Simulation summary

* CuGaGeS₄ [I4̄]: r2SCAN me* 0.42 m_0
* NaWSbO₆ [Imma]: r2SCAN formation enthalpy -2.00 eV/atom
* Zr₃AuZn₈ intermetallic [R3m]: r2SCAN average volume per atom 16.1 Å³ per atom
* C12H24INaO6 [R-3]: r2SCAN+rVV10 EFG Vzz (Na) 0.26 ×10²¹ V/m², asymmetry parameter η of the Na EFG tensor 0.00, absolute value of eQV_zz/h at the sodium nucleus 0.654 MHz, maximum sodium nuclear quadrupole resonance (NQR) frequency 0.327 MHz, EFG Vzz (O) -18.8 ×10²¹ V/m², asymmetry parameter η of the O EFG tensor 0.83
* scandium copper antimonide Sc₃Cu₃Sb₄ [I4̄3d]: r2SCAN Sb 5p electron count per atom (filled states) 3.9, antimony 5p band centre (filled states only, valence band top at zero) -3.14 eV
* CaLa₂Ni₄In₂ intermetallic [C2/m]: r2SCAN average partial charge on calcium by Bader partitioning 1.38 e, average partial charge on lanthanum by Bader partitioning 1.24 e, average partial charge on nickel by Bader partitioning -0.78 e, average partial charge on indium by Bader partitioning -0.36 e
* MgHfPd2Bi2 [I-42d]: r2SCAN L* 75, CIE a* 0.00, b* (CIELAB color) 0.00, chroma in the CIE L*a*b* colour space 1
* Sc₆P₅S [C2/m]: r2SCAN unscreened free-carrier plasma energy ħω_p 3.58 eV, energy of the lowest plasmon mode 0.89 eV, photon-energy span of the clear window above the plasmon 0.05 eV, solar absorptivity of the opaque material 60 %, visible light transmission (VLT) through a 10 nm film 34 %, hyperbolic bandwidth 0.00 eV
* TlCuF4 [I4/mcm]: r2SCAN formation enthalpy -1.86 eV/atom
* C₁₆H₁₆Cl₂O₂Sn [Cc]: r2SCAN+rVV10 E_above_hull 239 meV/atom, atomisation energy per atom 4.80 eV/atom, ρ_calc 1.75 g/cc, heat of formation with spin-orbit effects included -0.141 eV/atom
* strontium magnesium silicide SrMg₆Si₂ [P4/mmm]: r2SCAN N_4d(EF) of Sr in states/(eV·Sr atom) 0.34, N_3p(EF) of Si in states/(eV·Si atom) 0.31
* TlAuCl2 [R-3m]: r2SCAN+rVV10 shifted to the HSE06 gap direct optical absorption onset E_onset at 1 μm⁻¹ 3.84 eV, computed blueshift of the absorption onset from the bandgap 0.56 eV, direct optical absorption onset E_onset at 10 μm⁻¹ 3.94 eV, α_direct at λ = 589 nm 0.00 per μm, photovoltaic efficiency limit of a 0.5 μm film from direct optical transitions 0.1 %
* ScAu₇Zn₅ intermetallic [Imm2]: r2SCAN ρλ figure of merit along the worst transport axis 16.5 ×10⁻¹⁶ Ω m²
* Ca5Pd6Ge6 [Im-3m]: r2SCAN N_3d(EF) of Ca in states/(eV·Ca atom) 0.22, N_4d(EF) of Pd in states/(eV·Pd atom) 0.17, N_4s(EF) of Ge in states/(eV·Ge atom) 0.017, N_4p(EF) of Ge in states/(eV·Ge atom) 0.35
* rubidium potassium thallium bromide Rb₄KTl₃Br₈ [R3̄m]: r2SCAN r2SCAN band gap without spin-orbit coupling 3.92 eV
* MgCrRh₂ intermetallic [Fm3̄m]: r2SCAN average volume per atom 14.1 Å³ per atom
* AgBiOS [P4/nmm]: r2SCAN shifted to the HSE06 gap computed blueshift of the absorption onset from the bandgap 0.39 eV, direct optical absorption onset E_onset at 10 μm⁻¹ 2.57 eV, α_direct at λ = 589 nm 2.8 per μm, photovoltaic efficiency limit of a 0.5 μm film from direct optical transitions 19.5 %
* C₁₁H₁₀N₂O₅ [P1̄]: r2SCAN+rVV10 B0 15 GPa
* nickel tin telluride NiSnTe [Pca2₁]: r2SCAN imaginary dielectric function ε2 (interband only) at 0.5 eV 17, imaginary dielectric function ε2 (interband only) at 0.75 eV 31, imaginary dielectric function ε2 (interband only) at 1 eV 32, imaginary dielectric function ε2 (interband only) at 1.25 eV 36, imaginary dielectric function ε2 (interband only) at 1.5 eV 40, imaginary dielectric function ε2 (interband only) at 2 eV 33
* calcium copper antimonide Ca₆CuSb₂ [P6̄2m]: r2SCAN+rVV10 imaginary dielectric function ε2 (interband only) at 3 eV 8.5, imaginary dielectric function ε2 (interband only) at 5 eV 4.2
* Hf(HPO₄)₂·H₂O [P2₁/c]: HSE06 computed band gap 7.68 eV
* Li₂HPO₃·H₂O [P2₁/c]: r2SCAN+rVV10 first-neighbor distance r(H–O) 0.97 Å, first-neighbor distance r(H–P) 1.40 Å, first-neighbor distance r(P–O) 1.52 Å, first-neighbor distance r(Li–O) 1.87 Å
* MgCr₂Pd₉ intermetallic [P4/mmm]: r2SCAN magnetization M 0.00 μB per atom
* Cs3Sn2Br7 [I4/mmm]: HSE06 computed band gap 1.30 eV
* BaAg2BiAs [P4/nmm]: r2SCAN+rVV10 Bi 6p electron count per atom (filled states) 3.7, DOS-weighted average of E − EF over occupied Bi 6p states -2.89 eV, As 4s electron count per atom (filled states) 1.8, DOS-weighted average of E − EF over occupied As 4s states -10.80 eV, As 4p electron count per atom (filled states) 4.5, DOS-weighted average of E − EF over occupied As 4p states -2.52 eV
* calcium zirconium nitride CaZr₂N₃ [Immm]: r2SCAN wavelength of the reflectance dip 620 nm, reflectance at the dip 19 %
* YScZn intermetallic [I4mm]: r2SCAN average partial charge on yttrium by Bader partitioning 0.95 e, average partial charge on scandium by Bader partitioning 0.83 e, average partial charge on zinc by Bader partitioning -1.74 e
* ZrAuInGa intermetallic [Pmmm]: r2SCAN DOS at EF 0.31 per eV per atom
* RbTl₂SF [P2₁/m]: r2SCAN+rVV10 E_above_hull 82 meV/atom, atomisation energy per atom 3.24 eV/atom, ρ_calc 6.59 g/cc, heat of formation with spin-orbit effects included -1.288 eV/atom
* BaPbSn2Se4 [P2/m]: r2SCAN+rVV10 first-neighbor distance r(Sn–Se) 3.01 Å, first-neighbor distance r(Pb–Se) 3.13 Å, first-neighbor distance r(Ba–Se) 3.18 Å
* Mg3Zr12Zn [P4/mmm]: r2SCAN real part ε1 of the complex permittivity for 633 nm light -5.3, imaginary part of the relative permittivity at 633 nm 20
* rubidium sodium iron chloride RbNaFe₂Cl₈ [C2/m]: r2SCAN+U+rVV10 shifted to the HSE06 gap refractive index na at 589 nm 1.74, real part of the refractive index for E ∥ b at 589 nm 1.75, refractive index at 589 nm normal to the ab plane 1.79